{"compound": "rhombohedral AlGeTe", "space_group": "#166", "method": "a fit to the RPA's screening (on r²SCAN's bands)", "inverse range of the screening [Å⁻¹]": 1.14}
{"compound": "orthorhombic LuInO3", "space_group": "#73", "method": "a fit to the RPA's screening (on r²SCAN's bands)", "inverse range of the screening [Å⁻¹]": 1.40}
{"compound": "monoclinic Ga2Se3", "method": "a fit to the RPA's screening (on r²SCAN's bands)", "inverse range of the screening [Å⁻¹]": 1.20}
{"compound": "tetragonal Ga2SiS", "space_group": "#115", "method": "a fit to the RPA's screening (on r²SCAN's bands)", "inverse range of the screening [Å⁻¹]": 1.22}
{"compound": "hexagonal Ca4Mg3H14", "space_group": "#189", "method": "a fit to the RPA's screening (on r²SCAN's bands)", "inverse range of the screening [Å⁻¹]": 1.23}
{"compound": "orthorhombic RbAlH2", "space_group": "#63", "method": "a fit to the RPA's screening (on r²SCAN's bands)", "inverse range of the screening [Å⁻¹]": 1.05}
{"compound": "orthorhombic AgCdInSe3", "space_group": "#20", "method": "a fit to the RPA's screening (on r²SCAN's bands)", "inverse range of the screening [Å⁻¹]": 1.17}
{"compound": "Pb3TiO5", "space_group": "P21", "method": "a fit to the RPA's screening (on r²SCAN's bands)", "inverse range of the screening [Å⁻¹]": 1.26}
{"compound": "Ga3AsTe2Se", "space_group": "Cm", "method": "a fit to the RPA's screening (on r²SCAN's bands)", "inverse range of the screening [Å⁻¹]": 1.18}
{"compound": "trigonal Ba7Nb4MoO20", "space_group": "#156", "method": "a fit to the RPA's screening (on r²SCAN's bands)", "inverse range of the screening [Å⁻¹]": 1.39}
{"compound": "rhombohedral Sr4HfO6", "space_group": "#167", "method": "a fit to the RPA's screening (on r²SCAN's bands)", "inverse range of the screening [Å⁻¹]": 1.40}
{"compound": "NaLaMgTeO6", "space_group": "P21/m", "method": "a fit to the RPA's screening (on r²SCAN's bands)", "inverse range of the screening [Å⁻¹]": 1.42}
{"compound": "tetragonal KBe4P3", "space_group": "#123", "method": "a fit to the RPA's screening (on r²SCAN's bands)", "inverse range of the screening [Å⁻¹]": 1.26}
{"compound": "monoclinic Rb3GeTe3", "space_group": "#15", "method": "a fit to the RPA's screening (on r²SCAN's bands)", "inverse range of the screening [Å⁻¹]": 1.09}
{"compound": "monoclinic Ca2ScSbO6", "space_group": "#14", "method": "a fit to the RPA's screening (on r²SCAN's bands)", "inverse range of the screening [Å⁻¹]": 1.45}
{"compound": "triclinic Mg2CdZn2S5", "space_group": "#1", "method": "a fit to the RPA's screening (on r²SCAN's bands)", "inverse range of the screening [Å⁻¹]": 1.23}